formula & space group & system & method & work function Φ [eV] \\
\hline
TaMo₃Au₂ (0 0 1) & P2₁/m, No. 11 & - & DFT (r2SCAN) & 4.67 \\
Mn₂Ni₃Ga (4 2 1̄) & C2/m, No. 12 & - & DFT (r2SCAN) & 4.56 \\
K₃Cr₂V₂F₁₃ (0 0 1) & I4/mmm, No. 139 & - & DFT (r2SCAN) & 7.63 \\
MgNbAl₂ (1 1 1) & P4/mmm, No. 123 & - & DFT (PBEsol) & 4.40 \\
Bi₃Ti₃O₁₁ (1 1 1) & Pn3̄, No. 201 & - & DFT (r2SCAN) & 5.88 \\
Ni₂GaSi (1 0 2̄) & P2₁/m, No. 11 & spin polarization neglected & DFT (PBEsol) & 4.65 \\
BaPtAs₂ (0 0 1) & Cmcm, No. 63 & - & DFT (r2SCAN) & 3.43 \\
Ti₃C (0001) & R3̄m, No. 166 & - & DFT (r2SCAN) & 4.78 \\
orthorhombic osmium diboride (0 1 0) & Pmmn, No. 59 & - & r2SCAN+rVV10 & 5.31 \\
NbTcO4 & Pbcn & (111) surface & DFT (r2SCAN) & 4.88 \\
Ta₃GaGe₅ (2 0 1̄) & C2, No. 5 & - & DFT (r2SCAN) & 4.36 \\
Sr₃Ni₄Ir₂As₆ (1 3 0) & Immm, No. 71 & spin polarization neglected & DFT (r2SCAN) & 3.82 \\
L21 TiMnCo₂ (3 3 1) & - & - & DFT (r2SCAN) & 4.14 \\
Sc₂B₃C (1 1 1) & Cmcm, No. 63 & - & DFT (r2SCAN) & 3.74 \\
BaPd₂Sn (112̄4) & P6₃/mmc, No. 194 & - & DFT (r2SCAN) & 3.22 \\
V3Ru & Fm-3m & (110) surface & DFT (r2SCAN) & 4.68 \\
ZrIrPt₂ (0 0 1) & P4/mmm, No. 123 & - & DFT (PBEsol) & 4.72 \\
TiRu3 & Pm-3m & (221) surface & DFT (r2SCAN) & 4.38 \\
Tb₄Zr₂N₅ (011̄4) & P3̄m1, No. 164 & - & DFT (r2SCAN) & 2.40 \\
Ca₃AuN (2 1 1) & Pm3̄m, No. 221 & - & DFT (PBEsol) & 2.50 \\
Zr₂TiSi (1 2 0) & P4₂/n, No. 86 & - & DFT (r2SCAN) & 3.68 \\
tungsten triboride (101̄1) & P3̄m1, No. 164 & - & DFT (r2SCAN) & 4.67 \\
Hf₆ReZn₅ (1 3 2) & Cmmm, No. 65 & - & DFT (PBEsol) & 4.39 \\
Ta₂Co₂GeSi (2 0 1̄) & P2₁/m, No. 11 & spin polarization neglected & DFT (r2SCAN) & 4.38 \\
ScHf8TiN12 & C2/m & (132) surface & DFT-LDA & 3.17 \\
Nb₃Rh (2 2 1) & P4/mmm, No. 123 & - & DFT (r2SCAN) & 4.32 \\
HfZr3N & Pmn21 & (010) surface & DFT (r2SCAN) & 3.48 \\
Fe₃Pd₄ (1 1 1) & C2/m, No. 12 & - & DFT (r2SCAN) & 4.29 \\
Heusler Co₂TaGa (2 1 1) & - & - & DFT (r2SCAN) & 4.02 \\
Mg₂In₃ (0 1 0) & Cmmm, No. 65 & - & r2SCAN+rVV10 & 4.33 \\
NaBa₂OsO₆ (1 1 1) & Fm3̄m, No. 225 & - & DFT (r2SCAN) & 2.48 \\
MgPd₂Pb (3 3 1) & Fm3̄m, No. 225 & - & DFT (r2SCAN) & 3.96 \\